{"compound": "LN-type zinc metatitanate", "system": "Ti-site Mn, 1/8 substitution", "method": "r²SCAN+rVV10", "total spin magnetic moment of the cell [μ_B]": 3, "maximum local spin moment [μ_B]": 2.601}
{"compound": "Tl4SiS4", "space_group": "Cc, no. 9", "system": "Tl-site Hg (site 1 of 4), 1/16 substitution", "method": "rMS-RPBEl", "total spin magnetic moment of the cell [μ_B]": 1, "maximum local spin moment [μ_B]": 0.217}
{"compound": "c-hafnium(IV) nitride", "system": "Hf-site Ni, 1/12 substitution", "method": "BEEF-vdW", "remark": "doubtful: the moment doesn't fit the electron count, so bands are partly filled on this k-mesh", "total spin magnetic moment of the cell [μ_B]": 1.399, "maximum local spin moment [μ_B]": 0.734}
{"compound": "Ac2SiBr2", "system": "neutral Br vacancy in a sheet, 35-atom cell", "method": "PBEsol", "remark": "doubtful", "total spin magnetic moment of the cell [μ_B]": 0.452, "maximum local spin moment [μ_B]": 0.011}
{"compound": "In2Ga3P3S3", "space_group": "Pm, no. 6", "system": "neutral Ga monovacancy (next to 3 P and 1 S), 33 atoms per supercell", "method": "PBEsol", "remark": "doubtful", "total spin magnetic moment of the cell [μ_B]": 0.324, "maximum local spin moment [μ_B]": 0.076}
{"compound": "magnesium metasilicate post-perovskite", "system": "Mg-site Ag, 1/12 substitution", "method": "r2SCAN", "total spin magnetic moment of the cell [μ_B]": 1, "maximum local spin moment [μ_B]": 0.441}
{"compound": "Rb2SrCdAs2", "space_group": "P-4m2, no. 115", "system": "Cd-site Li, 1/4 substitution", "method": "SOGGA", "total spin magnetic moment of the cell [μ_B]": 1, "maximum local spin moment [μ_B]": 0.075}
{"compound": "CsCrP2S7", "space_group": "C2", "system": "N substituting for S (site 4 of 4), 1 in 28", "method": "LDA", "total spin magnetic moment of the cell [μ_B]": 11, "maximum local spin moment [μ_B]": 3.124}
{"compound": "Sc6RuCo", "space_group": "I4/mmm", "system": "neutral Co vacancy, 32-atom cell", "method": "HSE06", "remark": "doubtful", "total spin magnetic moment of the cell [μ_B]": 9.279}
{"compound": "Sr4IrO6", "space_group": "R-3c, no. 167", "system": "O-site H, 1/24 substitution", "method": "r2SCAN", "total spin magnetic moment of the cell [μ_B]": 3, "maximum local spin moment [μ_B]": 0.511}
{"compound": "Cd5Zn2Te7", "space_group": "R3m, no. 160", "system": "Te-site Bi (site 5 of 7), 1/21 substitution", "method": "PBEsol", "remark": "doubtful: the moment doesn't fit the electron count, so bands are partly filled on this k-mesh", "total spin magnetic moment of the cell [μ_B]": 0.555, "maximum local spin moment [μ_B]": 0.107}
{"compound": "AlB4N5", "space_group": "I-4, no. 82", "system": "Al-site Hg, 1/4 substitution", "method": "r2SCAN", "total spin magnetic moment of the cell [μ_B]": 1, "maximum local spin moment [μ_B]": 0.152}
{"compound": "orthorhombic barium orthosilicate", "system": "Si-site Cr, 1/4 substitution", "method": "r²SCAN+rVV10", "total spin magnetic moment of the cell [μ_B]": 2, "maximum local spin moment [μ_B]": 1.545}
{"compound": "ordered Rb1.5K0.5CuP", "space_group": "Pm, no. 6", "system": "neutral Rb monovacancy (site 3 of 3), 32 atoms per supercell", "method": "PBEsol", "remark": "doubtful", "total spin magnetic moment of the cell [μ_B]": 0.244, "maximum local spin moment [μ_B]": 0.026}
{"compound": "wakefieldite (yttrium orthovanadate)", "system": "vanadium-site Al, 1/6 substitution", "method": "r2SCAN", "total spin magnetic moment of the cell [μ_B]": 2, "maximum local spin moment [μ_B]": 0.376}
{"compound": "Mn2SCl2", "space_group": "C2/m, no. 12", "system": "neutral S-on-Mn antisite defect, 30 atoms per supercell", "method": "r2SCAN", "total spin magnetic moment of the cell [μ_B]": 5, "maximum local spin moment [μ_B]": 4.437}